{"compound": "Rb2NaYH6", "space_group": "Fm-3m", "system": "(331) surface", "method": "r²SCAN", "specific surface energy [J m⁻²]": 0.4}
{"compound": "Pb2CrO4", "space_group": "P42/mbc", "method": "r²SCAN", "largest site-resolved magnetic moment [Bohr magnetons]": 1.89, "saturation magnetic polarisation Js [T]": 0.21, "energetic preference for ferromagnetism over the lowest-lying alternative ordering [meV per magnetic atom]": 25}
{"compound": "GeSi2Te4SeS", "space_group": "I212121", "method": "r²SCAN+rVV10", "ρ [g/cm³]": 4.60, "energy above the convex hull of competing phases [meV per atom]": 39, "atomisation energy per atom [eV/atom]": 3.47}
{"compound": "Os4ScSi2", "space_group": "P42/mnm", "method": "r²SCAN", "energy above the convex hull of competing phases [meV per atom]": 53}
{"compound": "AgINb3O28Y11", "space_group": "P2", "method": "HSE", "magnetic moment [Bohr magnetons per atom]": 0.0}
{"compound": "Hg3Li2Mg3S9Si", "space_group": "Cm", "method": "r²SCAN", "magnetic moment [Bohr magnetons per atom]": 0.0}
{"compound": "B10C10Ca4Th", "space_group": "P4/m", "system": "(001) surface", "method": "RPBE", "carbon adsorption energy calculated with the RPBE functional [eV]": 2.54}
{"compound": "BaLaTi2O5N", "space_group": "Pmc21", "method": "HSE", "computed band-gap energy [eV]": 2.5}
{"compound": "LaAsS", "space_group": "P21/m", "method": "HSE", "computed Eg (direct) [eV]": 0.40, "computed band gap with SOC [eV]": 0.39}
{"compound": "pseudocubic P4Si3", "space_group": "P-43m", "method": "LAK", "volume per atom [Å^3/atom]": 19}
{"compound": "Cs2K", "space_group": "P42/mnm", "method": "r²SCAN", "magnetic moment [Bohr magnetons per atom]": 0.0}
{"compound": "AlGaSe3TeZn", "space_group": "P1", "system": "start: HSE06", "method": "GW (G0W0@HSE06)", "computed band-gap energy [eV]": 3.0}
{"compound": "FeK4LiO8Si2", "space_group": "Pca21", "method": "r²SCAN", "largest site-resolved magnetic moment [Bohr magnetons]": 3.69, "saturation magnetic polarisation Js [T]": 0.00, "energetic preference for ferromagnetism over the lowest-lying alternative ordering [meV per magnetic atom]": -5}
{"compound": "4H-GaN", "method": "HSE", "E_form [eV/atom]": -0.6}
{"compound": "Ti6C5", "space_group": "P3112", "method": "r²SCAN", "E_form [eV/atom]": -1.0}
{"compound": "B2Co5MnPa2", "space_group": "P4/mbm", "method": "r²SCAN", "largest site-resolved magnetic moment [Bohr magnetons]": 3.79, "saturation magnetic polarisation Js [T]": 0.65, "abs((N_↑ − N_↓)/(N_↑ + N_↓)) at EF [%]": 47, "energetic preference for ferromagnetism over the lowest-lying alternative ordering [meV per magnetic atom]": 17}
{"compound": "CoMg3O4", "space_group": "Pm-3m", "method": "r²SCAN+U+rVV10", "magnetic moment [Bohr magnetons per atom]": 0.0}
{"compound": "ordered CdSe0.8S0.2", "space_group": "P3m1", "method": "r²SCAN+rVV10", "E_form [eV/atom]": -0.7}
{"compound": "Ta6BCN", "space_group": "P312", "system": "(0001) surface", "method": "r²SCAN", "specific surface energy [J m⁻²]": 3.1}
{"compound": "Al3Y2Zn", "space_group": "Fmmm", "method": "r²SCAN", "bulk elastic modulus [GPa]": 76}
{"compound": "Na3Pd12Ag", "space_group": "Im-3m", "system": "interstitial B", "method": "r²SCAN", "B binding energy (one added atom) [eV]": 1.92, "relaxation volume Ω_rel of an interstitial boron atom [Å^3]": 9.8}
{"compound": "Os2P2Th", "space_group": "P4/nmm", "method": "r²SCAN+rVV10", "computed band-gap energy [eV]": 0.0}
{"compound": "RbSc12In11Ta4Se36", "space_group": "P-6m2", "method": "r²SCAN+rVV10", "bulk elastic modulus [GPa]": 19}
{"compound": "Ti4NiGa10Ge", "space_group": "I4/mmm", "system": "(112) surface, no spin", "method": "r²SCAN", "specific surface energy [J m⁻²]": 1.1}